{"compound": "orthorhombic C", "space_group": "Cmcm", "method": "r²SCAN", "remark": "without LO-TO splitting", "maximum zone-center phonon frequency (no LO-TO splitting) [cm⁻¹]": 1352, "experiment": "C (diamond, Fd-3m): highest zone-centre phonon 1332 cm⁻¹ (single crystal, T2g, Raman)"}
{"compound": "cubic HgMgF3", "space_group": "Pm-3m", "method": "LDA (VWN)", "density of states within about 0.2 eV of the Fermi energy [states/eV per atom]": 0.433}
{"compound": "monoclinic Sn7S2Se5", "space_group": "C2/m", "method": "LDA", "remark": "doubtful: it includes the strain energy of another functional's geometry", "E_form [eV atom⁻¹]": -0.5}
{"compound": "tetragonal InYF6", "space_group": "P4/mmm", "system": "biaxial ε∥ = -1.5%, (110) plane", "method": "PBEsol", "elastic strain energy [meV per atom]": 3.668, "⟨σ∥⟩ (tension positive) [GPa]": -2.099}